First-principles data

When the band of the torsion of OH bonded to Ge (the higher in wavenumber of 2 such; one mode per cell) at the reacting site after the step O-H* + SiMe3(NMe2) → O-SiMe3* + HNMe2 on Ge(100)-(2×1):H,OH (one of each per dimer, OH at the same end of every dimer in a row) (computational cell 1.3 nm² in area) is calculated with PBEsol (remark: not checked against measurements; the product may have lower forms), the IR intensity per cell from the dynamic dipole normal to the surface is 0.3 km/mol.

We ran harmonic transition-state theory on RPBE//rev-vdW-DF2 on the reaction SiF* → F* + Si* on Si-terminated tetragonal WSi2(112) precovered with 16.9 Si per nm² (slab area 1.24 × 10⁻¹⁴ cm² per cell) (remark: the surface itself rearranges; the layer rearranges into a lower form than its reference; the layer has a lower arrangement that the search missed; counts from the reactant's rearranged layer) and found that its log10 of the forward rate constant in s⁻¹ at 200 °C is -3.2, its log10 of the forward rate constant in s⁻¹ at 300 °C is -0.4 and its log10 of the forward rate constant in s⁻¹ at 400 °C is 1.5.

When the Ni_Cd defect in Mg₃CdTe₄ (P4̄3m, No. 215) (chemically ordered alloy) is calculated with r²SCAN+rVV10 with HSE06 band edges (remark: this method missed its lab check on levels), the no-phonon line energy for hole trapping by the defect in charge state -1 is 1.83 eV, the Franck–Condon relaxation energy on hole trapping by the -1 charge state is 0.19 eV, the mean energy of the phonons coupled to hole capture by a centre of charge -1 is 29 meV, the lower limit on the Huang–Rhys factor for hole capture by a center of charge -1 is 6.7, the classical activation energy for non-radiative capture of a hole by the defect with charge -1 is 3.53 eV and the emission FWHM at 300 K for hole capture in charge state -1 is 0.25 eV.

We ran r²SCAN+rVV10 with HSE06 band edges on the As_Pb defect in galena (PbS) (Fm3̄m, No. 225) (remark: this method missed its lab check) and found that its highest stable charge state is 1 e and its lowest stable charge state q is 0.00 e.

We ran harmonic transition-state theory on RPBE//rev-vdW-DF2 on the reaction HCHO* → CH2* + O* on Mo(110) precovered with 6.2 Br per nm² (1.12 nm² cell) and found that its log10 of the forward rate constant in s⁻¹ at 200 °C is 9.6, its log10 of the forward rate constant in s⁻¹ at 300 °C is 10.3, its log10 of the forward rate constant in s⁻¹ at 400 °C is 10.8 and its log10 of the site-normalized backward rate constant in s⁻¹ at unit coverages, 300 °C is -6.5.

When an In atom (with a share of the trapped electrons; neighbours O at 2.11, 2.13, 2.16 and 2.40 Å; nearest metal In at 2.86 Å; 1.75 Å from the defect) at an O vacancy with one H 3.2 Å away (charge -1; as H on metal; the missing O was bonded to 4 In; the metals nearest to the vacant site are In at 1.8 Å, In at 1.8 Å, In at 2.4 Å, In at 3.8 Å and In at 3.8 Å) in amorphous In-Ga-O with In:Ga = 3:1 is calculated with r2SCAN (remark: not checked against measurements; a learned potential made the glass; metals trap two of the electrons, and in HSE06 such forms are almost never as stable as charge +1; without the cell's charged background, about 0.2 eV higher per unit of positive charge; with the core hole its sign may differ), the In 1s binding energy shift without final-state effects, relative to the In average in the defect-free film is -0.16 eV and the initial-state contribution to the In 1s binding energy shift, referenced to the same atom with no defect present is 0.43 eV.

We ran LAK ΔSCF on r²SCAN geometries on a Zr atom (bonded to 6 O at 2.07 to 2.19 Å and 1 F at 2.10 Å; bonded to the added F; 2.9 Å into the orthorhombic Hf0.5Zr0.5O2 from the electrode's outer plane that the polarization points towards) at interstitial F (2.5 Å into the orthorhombic Hf0.5Zr0.5O2 from the electrode's outer plane that the polarization points towards) in a stack of orthorhombic Hf0.5Zr0.5O2 between W(001) electrodes with 6.0 more O per nm² (remark: atoms' shifts narrowly missed their lab check; one small model of the interface; the stack has a lower, rebuilt form; includes a wider rearrangement of the stack; without the defect, a final state screened by an electron from the metal, up to 1 eV under the poorly screened one; a final state screened by an electron from the metal, up to 1 eV under the poorly screened one) and found that its Zr 3d core-level shift relative to the same atom in the defect-free structure is -0.01 eV.

When one impact of a neutral 15 eV Ar atom on WS₂ (monolayer) (impact along the surface normal, aimed at 0.1 Å from the centre of the broadest gap between the top-lying atoms, b = 1.73 Å and b = 1.87 Å relative to two top S atoms, slab at 0 K) is calculated with r²SCAN molecular dynamics (remark: not checked against measurements; one trajectory, not a mean), the number of substrate bonds left broken is 0.00.

When a Hf atom (bonded to 4 N, and to O of the surface) of intact adsorbed Hf(NMe2)4 on Si₀.₅Ge₀.₅(100) with OH and H coadsorbed at the Si and Ge sites, respectively, of every dimer, on alternate sides of the row (adsorption density 0.82 nm⁻²) is calculated with HSE06 ΔSCF on r²SCAN+rVV10 geometries (remark: its lab check passed, but had no case like this; one random arrangement of the alloy; its calibration, in a metal, may not carry over; at best metastable, as a reacted form is lower; less sure, as electrons probably drifted into a level that the hole pulls down; less sure for a transition metal in a compound), the binding energy Eb of the hafnium 4f7/2 level with respect to the vacuum level of the surface without adsorbates (calibrated to one measured line) is 20.09 eV.

When Ti on Sn's site in rutile SnO2 (P42/mnm) (net spin 1 μB at charge +1 and 0 μB at charge 0) is calculated with DD-r²SCAN (remark: such values missed their lab check), the vertical photoluminescence energy for electron capture at charge +1 is 1.68 eV and the E_abs for hole photoemission to the valence band from q = +1 (vertical) is 2.31 eV.

We ran r²SCAN + one-dimensional multiphonon theory with HSE06 coupling on the V_Ga–Hf_In pair in InGaZnO₄ (P2/m, No. 10) (cation-ordered model, 6-fold O-coordinated In site, mean neighbour distance 2.19 Å, spin moment 1 μB at charge -1 and 0 μB at charge -2) (remark: depends on where the coupling is taken; such values missed their lab check badly, and real capture can be far faster) and found that its electron capture cross-section σn at 300 K via direct multiphonon emission, defect charge q = -1 before capture is 8.7e-19 cm².

We ran HSE06 on the Hf_In defect in InAlP₂ (P4̄m2, No. 115) and found that its d_min(Hf–P), q = +1 is 2.51 angstrom, its Hf off-site displacement, q = +1 is 0.02 angstrom, its d_min(Hf–P), q = 0 is 2.52 angstrom and its Hf off-site displacement, q = 0 is 0.02 angstrom.

When outward diffusion of F at the Si/Ti-terminated Ti5Si3(0001) surface (2.1 F atoms/nm², from its most stable site up to 2.15 Å deep to that on the surface) is calculated with rev-vdW-DF2 (remark: not checked against measurements; not fully relaxed), the overall energy barrier without zero-point correction is 0.53 eV, the ZPE correction to Ea is 0 eV and the attempt frequency ν0 (T = 300 °C) is 3e+12 s⁻¹.

We ran rev-vdW-DF2 on the reaction Ir(EtCp)(cod)* + O* → Ir(cyclo[C(CH2CH2)CHCHCHCH])(cod)* + OH* on Ir(100) (cod: 1,5-cyclooctadiene) (remark: a lower path, on which other bonds change too, may exist) and found that its d(C–H) at the transition state for the bond being cleaved is 1.37 angstrom, its forming H-O bond distance at the TS is 1.34 angstrom, its rigid-slab imaginary frequency at the first-order saddle point, given as a positive number is 1513 cm⁻¹, its q_Bader(ads) at the TS is -0.55 e and its ΔZPE‡ (forward) is -0.18 eV.

We ran DD-RSH-CAM on the Mn_Sb defect in stibnite Sb₂S₃ (4c Wyckoff site, 5 S neighbors, mean distance 2.70 Å) (remark: this charge state isn't settled) and found that its d_min(Mn–S), q = +1 is 2.54 angstrom, its Mn off-site displacement, q = +1 is 0.25 angstrom, its d_min(Mn–S), q = -1 is 2.49 angstrom, its Mn off-site displacement, q = -1 is 0.29 angstrom, its d_min(Mn–S), q = -3 is 2.48 angstrom and its Mn off-site displacement, q = -3 is 0.10 angstrom.

We ran optB88-vdW//rev-vdW-DF2 on the reaction CH3CH2I* → C2H5* + I* on Rh(111) precovered with 1.9 (EtCp) per nm² (1.57 nm² cell) (remark: the same calculation in rev-vdW-DF2 missed its lab check on clean surfaces' barriers) and found that its intrinsic activation energy of the surface step, from the adsorbed reactant is 0.36 eV and its reverse activation barrier from the separately adsorbed products is 1.59 eV.